Calculated properties

- amorphous HfO2 surface bearing 6.7 OH groups per nm², H2O adsorbed on a full inhibitor layer of benzotriazole (bound by benzotriazole + OH* → C6H4N3* + H2O; 4.2 per nm²), supercell area of 1.19 nm²: transition-state theory on optB88-vdW//r2SCAN+rVV10 (remark: r2SCAN+rVV10 missed its lab check on layers' densities and losses; one patch of a glass that a learned potential made) Arrhenius parameter Ea of molecular desorption at 250 °C 0.90 eV, common logarithm of k_des in s⁻¹ for the molecularly adsorbed species leaving intact at 150 °C 5.9, common logarithm of k_des in s⁻¹ for the molecularly adsorbed species leaving intact at 250 °C 7.9, common logarithm of k_des in s⁻¹ for the molecularly adsorbed species leaving intact at 350 °C 9.3, common logarithm of k_des in s⁻¹ for the molecularly adsorbed species leaving intact at 450 °C 10.3